compound & case & theory & remark & result \\
\hline
amorphous Ga-Zn oxide (Ga:Zn = 5:1) & Zn atom (neighbours O at 1.89, 1.96, 2.00 and 2.08 Å; nearest metal Ga at 2.83 Å), defect-free, quenched sample 8 & LAK ΔSCF on r2SCAN geometries & not checked against measurements; a learned potential made the glass & Zn 2p XPS binding energy shift vs. the mean over Zn atoms in the defect-free film 0.34 eV \\
a-In-Zn-O (cation ratio In:Zn = 1:2) & Zn atom (neighbours O at 1.93, 1.94, 2.01 and 2.05 Å; nearest metal Zn at 2.85 Å; 2.39 Å from the defect) at interstitial H (charge +1; as a hydroxyl; nearest metals Zn at 2.4 Å, Zn at 2.4 Å, Zn at 2.5 Å, Zn at 2.6 Å and In at 2.8 Å) & HSE06 ΔSCF on r2SCAN geometries & not checked against measurements; a learned potential made the glass; without the cell's charged background, about 0.2 eV higher per unit of positive charge & Zn 2p XPS binding energy shift vs. the mean over Zn atoms in the defect-free film 0.37 eV \\
non-crystalline Al2O3 layer over a non-crystalline InGaZnO4 underlayer & Zn atom (bonded to 4 O at 1.96 to 2.07 Å; 2.4 Å from the defect's centre; 6.9 Å into the amorphous InGaZnO4 from the interface) at an O vacancy with added F (charge +1; 6.0 Å into the amorphous InGaZnO4 from the interface) in a stack & r2SCAN ΔSCF on HSE06 geometries & atoms' shifts narrowly missed their lab check; one small model of the interface; includes a wider rearrangement of the stack & Zn 2p binding energy shift relative to the average inside the defect-free amorphous InGaZnO4 -0.19 eV \\
amorphous phase of In-Ga-Zn-O with 1:2:1 cation stoichiometry & Zn atom (neighbours O at 2.03, 2.10, 2.11 and 2.13 Å; H at 1.61 Å; nearest metal Zn at 3.09 Å; 1.61 Å from the defect) at an O vacancy holding one H (charge -1; as H on metal; the missing O was bonded to 2 Ga and 1 Zn; nearest metals Ga at 1.4 Å, Ga at 2.1 Å, Zn at 2.6 Å, Ga at 2.9 Å and Ga at 3.1 Å) & LAK ΔSCF on r2SCAN geometries & not checked against measurements; a learned potential made the glass; it may ionize in a larger cell; metals trap two of the electrons, and in HSE06 such forms are almost never as stable as charge +1; without the cell's charged background, about 0.2 eV higher per unit of positive charge & Zn 2p XPS binding energy shift vs. the mean over Zn atoms in the defect-free film -0.45 eV \\